Calculated properties

clean (111) facet of Pt, MoO2Cl2 adsorbed on a full inhibitor layer of acetylacetone (enol) (bound by Hacac → C5H7O2* + ½ H2; 2.4 per nm²), less one molecule per cell,, 1.67 nm² cell by r2SCAN+rVV10 → shortest distance from the molecule's Cl to the surface's Pt 2.41 Å, shortest distance from the molecule's Mo to the surface's Pt 2.50 Å, height of the precursor's Mo above the undisturbed layer's top heavy atom -0.9 Å, net Bader charge of the adsorbed molecule -0.26 e